crystal; symmetry; system; method; remark; result
2×1-reconstructed (100) face of silicon with one hydrogen atom chemisorbed on every dimer atom; -; gain peak (mostly the C-C stretch of CH bonded to two C) in the infrared difference spectrum (after less before, reacting groups only, field normal to the surface, 20 cm-1 line width) of the step Si-H* + SiPh(OMe)3 → Si-SiPh(OMe)2* + MeOH, 1.2 nm² cell; r²SCAN+rVV10; the product may have lower forms; vibrational frequency in the harmonic approximation 1136 cm⁻¹
oxidative addition Ir(CH2CHCH2)(CO)3(g) + SiH4(g) → IrH(CH2CHCH2)(SiH3)(CO)3(g); -; -; ωB97M-V//ωB97X-D3(BJ); this method missed its lab check on transition metals' reaction enthalpies; "molar reaction enthalpy ΔrH at T = 298 K -46.3 kJ/mol; reaction free energy ΔG at 100 °C and 1 bar 3.2 kJ/mol; reaction free energy ΔG at 200 °C and 1 bar 16.8 kJ/mol; reaction free energy ΔG at 300 °C and 1 bar 30.2 kJ/mol; reaction free energy ΔG at 400 °C and 1 bar 43.6 kJ/mol"
Sr,Nb-codoped polar orthorhombic HfO2 (Pca2₁) with 3.12% Sr and 6.25% Nb on the cation sites; -; stress-free, one quasi-random Hf29Nb2SrO64 cell, uniform polarization reversal with the polar and spacer layers swapping roles; LDA; "not checked against measurements; another path to the same state is lower"; ferroelectric switching barrier 121.2 meV per formula unit
wurtzite GaN with Mg on 12.5% of the cation sites and Ge on 12.5% of the cation sites; -; stress-free, one quasi-random Ga36Mg6Ge6N48 cell, uniform polarization reversal through the layered hexagonal structure; PBEsol; not checked against measurements; "ferroelectric switching barrier 391.0 meV per formula unit; energy of the switched state relative to the initial state, with the dopant sites unchanged -0.1 meV per formula unit; Psp (half the switching charge along c) 132.1 μC/cm2"
non-crystalline In–Ga–Zn oxide with [In]:[Ga]:[Zn] = 1:2:1; -; Ga atom (bonded to 4 O at 1.81 to 1.89 Å), defect-free, quenched sample 6; LAK on r²SCAN geometries; "such values missed their lab check; a learned potential made the glass"; ⁷¹Ga C_Q 14.3 MHz
α-cristobalite SiO2(101) with 4.9 single silanols per nm²; -; "band of the bend of OH bonded to Mg and Si (mixed with the Si-O stretch of OH bonded to Mg and Si; the lower in wavenumber of 2 such; one mode per cell) at the reacting site after the step Mg-O-H* + HfCl4 → Mg-O-HfCl3* + HCl (earlier: MgCp2 binds at O-H and loses Cp as CpH, then H2O replaces the grafted group's Cp with OH, releasing CpH), 1.6 nm² cell"; PBEsol; "not checked against measurements; the product may have lower forms; rough, from few k-points"; infrared intensity per cell, sum of the two in-plane polarizations 150 km/mol
BN; F-43m; interstitial Al, charge +1, no free-carrier scattering, 1e20 defects/cm³; PBEsol (partly with r²SCAN force constants) + T-matrix and Boltzmann transport; "the same calculation in r2SCAN missed its lab check on dopants that give free carriers; the defect's scattering is probably a little low; from a small supercell, whose images affect the defect strongly"; "κ_lat(200 K) 309 W/(m K); κ_lat(400 K) 205 W/(m K); κ_lat(600 K) 187 W/(m K)"
six-coordinate site of α-AlF3(01-12); -; reaction Al(NMe2)* + F* + HNMe2(g) → Al(NMe2)2* + HF(g) at a top Al atom (originally bonded to 6 F), 1.92 nm² cell; RPBE//r²SCAN+rVV10; "not checked against measurements; a state may be metastable"; ligand uptake energy (negative = exothermic) 2.19 eV
diamond (carbon); -; hydrogen–magnesium complex (H_i–Mg_C), net spin 1 μB at charge 0 and 0 μB at charge -1; HISS; such values missed their lab check; "lattice relaxation energy in charge state 0, starting from the relaxed structure of charge state -1 0.22 eV; Huang–Rhys factor for lattice relaxation after the charge-state change -1 → 0, evaluated in charge state 0 2.7; effective vibrational quantum ħΩ at charge 0 along the generalized coordinate Q between charge states 0 and -1 83 meV; lattice relaxation energy in charge state -1, starting from the relaxed structure of charge state 0 0.23 eV; Huang–Rhys factor for lattice relaxation after the charge-state change 0 → -1, evaluated in charge state -1 2.7; effective vibrational quantum ħΩ at charge -1 along the generalized coordinate Q between charge states 0 and -1 86 meV"
bare θ-TaN(0001), ending in Ta; -; "surface Ta atom (bonded to 3 N, and to Mo of the adsorbate; level with the adsorbate-free surface's top heavy atom) beside reacted MoCl5 (split into Cl2Mo (on Ta) and 3 × Cl (on Ta)), coverage 1.12 per nm²"; PBEsol ΔSCF on r²SCAN+rVV10 geometries; "its lab check passed, but had no case like this; the surface is metastable, as it has a lower form; other products may be lower"; ΔEB(Ta 4f7/2) relative to the substrate line -1.08 eV
cubic yttrium sesquioxide; -; nitrogen–hafnium complex (N_O–Hf_Y), charge +1, spin 1/2, on the Y site with 6 O at a mean 2.28 Å, about C1 symmetry, nucleus: Hf with 5 O at 2.10 to 2.18 Å and 1 N at 2.14 Å, part of the defect, 2.14 Å from the atom with the most spin; HSE06; -; "Voronoi atomic spin population ρ -0.016 electrons; net s-electron spin within the atom's projector augmented-wave sphere -0.001 electrons; l = 1 component of the spin population in the atom's PAW sphere -0.001 electrons; integrated d spin density inside the atomic PAW sphere -0.016 electrons"
H diffusion along the coincidence interface of Rh(111) with β-Si3N4(0001); -; matched at 25:3 surface cells, rotated by 30°, Si3N4 strained by 2% and 2%; r2SCAN; "this method missed its lab check; an idealized interface"; "interstitial H migration energy along [-101] 0.73 eV; interstitial H migration energy along [1-21] 0.73 eV"
gas-phase protolysis Rh(MeCp)(chd) + HI → Rh(chd)I + MeCpH; -; MeCpH: 1-methylcyclopentadiene, chd: 1,3-cyclohexadiene; ωB97M-V//ωB97X-D3(BJ); "this method missed its lab check on activation energies; the saddle lies below the separated products"; H(TS) − H(separated reactants) at 298 K on the singlet (S = 0) surface 56.6 kJ/mol
Si-O bond breaking by HF in the water-solvated Si(CH3)F2-OSiH3 cluster model of a low-permittivity organosilicate; -; 3 further explicit waters, etchant at 1 mol/L, associative path; ωB97M-V/SMD//B3LYP-D4; this method missed its lab check; "gas-phase electronic contribution to ΔG‡ at 25 °C 28.9 kJ/mol; continuum solvation contribution to the Gibbs energy of activation at 25 °C -33.0 kJ/mol; zero-point energy contribution to the Gibbs free energy of activation at 25 °C 2.3 kJ/mol; thermal enthalpy part of the Gibbs energy barrier at 25 °C -1.3 kJ/mol; −TΔS‡ at 25 °C 55.2 kJ/mol"
Zn4SeS3; P-43m; titanium interstitial (Ti_i), an ordered alloy; DD-RSH-CAM; "a lower state may be missing; less sure for a partly filled d or f shell; this method missed its lab check"; "ε(+3/+2) − Ev 0.56 eV; Ec − ε(+3/+2) 3.14 eV; ε(+2/+1) − Ev 2.50 eV; Ec − ε(+2/+1) 1.21 eV"
non-crystalline In–Ga–Zn oxide with [In]:[Ga]:[Zn] = 4:1:1; -; "O atom (bonded to 3 In and 1 Zn; 3.40 Å from the defect) at an O vacancy with one H 3.5 Å away (charge -1; as H on metal; the missing O was bonded to 2 In and 1 Ga; the metals nearest to the vacant site are In at 1.7 Å, In at 1.8 Å, In at 2.1 Å, In at 3.0 Å and In at 3.6 Å)"; HSE06 on r²SCAN geometries; "such values missed their lab check; a learned potential made the glass; it may ionize in a larger cell; metals trap two of the electrons, and in HSE06 such forms are almost never as stable as charge +1"; ¹⁷O quadrupole coupling C_Q (eQV_zz/h) 1.26 MHz
Ge(100)-(2×1):H,SH (one of each per dimer, SH at the same end of every dimer in a row); -; band of the antisymmetric N-C stretch of CH3 bonded to N (3 modes per cell) at the reacting site after the step S-H* + Hf(NMe2)4 → S-Hf(NMe2)3* + HNMe2, 1.3 nm² cell; rev-vdW-DF2; "not checked against measurements; the product may have lower forms"; surface-normal component of the infrared intensity per cell 22 km/mol
gas-phase dissociative ionization e⁻ + VH(vinyl)3 → V(vinyl)3 + H⁺ + 2 e⁻; -; -; r²SCAN-D4//ωB97X-D3(BJ); not checked against measurements; thermochemical threshold at 0 K 15.71 eV
platinum interstitial in amorphous Si3N4; -; mean over cells' lowest sites; r2SCAN; "not checked against measurements; a learned potential made the glass; the guest binds to a flaw of the glass in some cells; charge or spin leaves the guest in some cells"; ε(0/−1) − Ev 2.30 eV
titanium(III) nitride; Fm-3m; vacancy-mediated osmium diffusion, on Ti's site, paired with a vacancy of Ti, rich limits set by the pure elements or spontaneous vacancies, ignoring other compounds; PBEsol on r²SCAN geometries; "the same calculation in r2SCAN missed its lab check; diffusion in real samples may be far faster"; "Q with thermal equilibrium vacancies (Ti-rich limit) 5.97 eV; Q with thermal equilibrium vacancies (N-rich limit) 3.43 eV"
pristine Au(111); -; "Cl atom (in Cl4Mo; bonded to Mo, and to Au of the surface; one of 2 alike) of the adsorbed product of the step MoCl5 → MoCl4* + Cl*, coverage 0.86 per nm²"; r²SCAN on r²SCAN+rVV10 geometries; "the real surface's full reconstruction is left out; the product may have lower forms"; "atoms-in-molecules (AIM) charge on Cl in the ground state -0.50 e; Bader charge on core-ionised Cl, counting the hole's positive charge 0.01 e; adsorbate Bader electron gain in the core-hole state (overstates charge transfer) 0.63"
AuAl2; Fm-3m; interstitial Ar, another low site, Ar takes a site of Al and pushes that atom out, Ar next to 4 Au and 7 Al, host Al displaced off the lattice sites, 0.39 Å from the nearest ideal Al site; PBEsol on rescaled r²SCAN geometries; not checked against measurements; relative energy E_rel with respect to the site most favoured by r2SCAN (Ar with 8 Al and 6 Au neighbours, no zero-point correction) 0.45 eV
amorphous In-Ga-Zn oxide (In:Ga:Zn = 3:2:1); -; "Ga atom (bonded to 5 O; 3.60 Å from the defect) at an O vacancy holding two H (charge 0; as two H on metals; the missing O was bonded to 2 In and 1 Ga; nearest metals Ga at 2.0 Å, In at 2.0 Å, In at 2.2 Å, Ga at 3.2 Å and Ga at 3.4 Å)"; r2SCAN; "not checked against measurements; a learned potential made the glass; with the core hole its sign may differ"; "ΔEB(Ga 1s, initial state) with respect to the pristine-film Ga average 0.06 eV; defect-induced initial-state shift in the Ga 1s binding energy of the same atom -0.06 eV"
the reaction TiCp2* → Ti(Cp)* + (Cp)* on Si/Ti-terminated Ti5Si3(0001); -; -; optB88-vdW//rev-vdW-DF2; "the same calculation in rev-vdW-DF2 missed its lab check; the program warned about an electronic state"; activation energy from the adsorbed reactant 0.61 eV
β-Si3N4(0001) with 6.0 Si-H and 6.0 NH per nm²; -; etch step (*N)2(*NH)SiH + H2O(g) → (*N)2(*NH)Si(OH) + H2(g) (H2O replacing H), 1.50 nm² cell; transition-state theory on HSE06-D3(BJ)//r²SCAN+rVV10 with a ωB97M-V cluster correction; r2SCAN+rVV10 missed its lab check on barriers; "common logarithm of the rate in s⁻¹ per empty site for crossing the barrier from the gas at 1 Torr and 25 °C -21.9; common logarithm of the rate in s⁻¹ per empty site for crossing the barrier from the gas at 1 Torr and 250 °C -12.0; common logarithm of the rate in s⁻¹ per empty site for crossing the barrier from the gas at 1 Torr and 600 °C -6.6; log10 of the elementary-step rate constant in s⁻¹ from the adsorbed state at T = 25 °C -17.1; log10 of the elementary-step rate constant in s⁻¹ from the adsorbed state at T = 250 °C -5.0; log10 of the elementary-step rate constant in s⁻¹ from the adsorbed state at T = 600 °C 1.4"
subsurface interstitial S under the Ta(110) surface; -; 1.6 S atoms/nm², most stable site up to 2.15 Å deep; rev-vdW-DF2; a host atom moved far off its site; "lowest of the three vibrational frequencies of S (host atoms fixed) 306 cm⁻¹; vibrational wavenumber of S in the frozen host (intermediate mode of three) 307 cm⁻¹; largest of the three sulfur vibration frequencies in the rigid-lattice approximation 468 cm⁻¹"
cobalt at a Σ3 (112)[1-10] symmetrical tilt grain boundary in face-centered cubic copper; -; substituting for Cu, 3.19 solute atoms per nm²; r²SCAN + Landauer transport; "this method missed its lab check on pure metals' clean boundaries; the solute hardly binds there; the solute's site lies off the boundary plane; the functionals differ widely on the added resistance; what a magnetic solute adds depends strongly on the functional; may not be converged"; "solute contribution to the specific grain boundary resistance 0.061 fΩ m²; area-specific resistance 0.166 fΩ m²; mean reflection coefficient for electrons 15.7 %; ballistic Landauer conductance per unit area 0.9502 ×10¹⁵ S/m²"
Fe on Ga's site with added H near the interface of Si3N4 on the polar faces of GaN; -; 3.2 Å into the GaN from interface 1, the Ga face, (0001), of GaN against Si3N4; r2SCAN; "one site in one model; not checked against measurements"; energy gained by binding H, relative to interstitial H 4.9 Å into GaN, for EF at the GaN valence-band edge -0.01 eV
bare GaN(10-10); -; F atom (bonded to N of the surface) of reacted SF6 (split into F3S (on N), F (on N) and 2 × F (on Ga)), coverage 1.01 per nm²; r²SCAN on r²SCAN+rVV10 geometries; "other products may be lower; less sure, as electrons probably drifted into a level that the hole pulls down"; "Bader charge on core-ionised F, counting the hole's positive charge 0.12 e; adsorbate Bader electron gain in the core-hole state (overstates charge transfer) 0.41"
adsorbate-free NiAl(110); -; ordered monolayer of the sulfonic acid C8H18O3S (R-SO3H → RSO3* + ½ H2, R = octyl); r²SCAN+rVV10 on rev-vdW-DF2 geometries; this kind of calculation missed its lab check; energetically most favourable coverage on a per-molecule basis, of 3.46 and 4.33 4.33 molecules/nm²
(2×2)-O/Ru(0001), 0.25 ML in hcp hollow sites; -; "band of the antisymmetric N-C stretch of CH3 bonded to N (the higher in wavenumber of 2 such; 2 modes per cell) at the reacting site after the step Ti(NMe2)4 → Ti(NMe2)3* + NMe2*, 1.0 nm² cell"; PBEsol; "such values missed their lab check in r2SCAN+rVV10; the product may have lower forms"; intensity-weighted mean harmonic frequency 1167 cm⁻¹
rearranged bare monoclinic ZrO2(001) after replacement of 2.8 O/nm² with 2 F each; -; reaction O(surface) + F2(g) → 2 F(surface) + 1/2 O2(g), 1.07 nm² cell; RPBE//r²SCAN+rVV10; not checked against measurements; integral reaction energy at this coverage, averaged from zero coverage -5.13 eV